DFT results

Within r²SCAN, NbTi<sub>2</sub>La<sub>2</sub>CsO<sub>10</sub> (P4mm) is found to have a calculated energy gap of 2.25 eV. Experimentally, NbTi2La2CsO10 (Dion-Jacobson layered perovskite, P4/mmm) has an optical gap of 3.85 eV (powder, direct-gap Tauc plot, slightly oxygen-deficient, UV-vis reflectance Tauc plot).